Calculated properties

| compound | space group | functional | result |
|---|---|---|---|
| ordered Mg0.5Zn0.5Te | Pmn21 | r2SCAN+rVV10 | theoretical density 4.67 g/cm3; energy relative to competing phases 16 meV atom⁻¹; cohesive energy per atom 2.89 eV/atom |
| Sb2As2Se5I2 | C2 | r2SCAN+rVV10 | theoretical density 5.10 g/cm3; energy relative to competing phases 52 meV atom⁻¹; cohesive energy per atom 2.77 eV/atom |
| NbLaBa2O6 | C2/m | r²SCAN | theoretical density 6.18 g/cm3; cohesive energy per atom 6.44 eV/atom |
| SnNaAs | P63mc | r2SCAN+rVV10 | theoretical density 4.47 g/cm3; energy relative to competing phases -23 meV atom⁻¹; cohesive energy per atom 2.97 eV/atom |
| Mo5Ba4O15 | P4/m | r²SCAN | theoretical density 6.59 g/cm3; energy relative to competing phases 48 meV atom⁻¹; cohesive energy per atom 5.86 eV/atom; electronic DOS g(E_F) 0.19 per eV per atom |
| Hg2S2O7 | C2/c | r2SCAN+rVV10 | theoretical density 5.86 g/cm3; energy relative to competing phases 20 meV atom⁻¹; cohesive energy per atom 3.63 eV/atom |
| LiGeSb | F-43m | r²SCAN | theoretical density 5.36 g/cm3; energy relative to competing phases 267 meV atom⁻¹; cohesive energy per atom 2.73 eV/atom; electronic DOS g(E_F) 0.13 per eV per atom |
| YPd2Cd | Fm-3m | r²SCAN | theoretical density 9.01 g/cm3; energy relative to competing phases 3 meV atom⁻¹; cohesive energy per atom 4.10 eV/atom; electronic DOS g(E_F) 0.47 per eV per atom |
| LiTe2 | I4/mmm | r2SCAN+rVV10 | theoretical density 5.14 g/cm3; energy relative to competing phases 116 meV atom⁻¹; cohesive energy per atom 2.68 eV/atom; electronic DOS g(E_F) 0.32 per eV per atom |
| RbAsF4 | C2/c | r²SCAN | theoretical density 3.70 g/cm3; energy relative to competing phases 22 meV atom⁻¹; cohesive energy per atom 3.74 eV/atom |
| ZrFeSe | F-43m | r²SCAN | theoretical density 7.68 g/cm3; energy relative to competing phases 573 meV atom⁻¹; cohesive energy per atom 4.76 eV/atom |
| ordered W0.5Mo0.5Se2 | Pmma | r2SCAN+D4 | theoretical density 7.88 g/cm3; energy relative to competing phases -5 meV atom⁻¹ |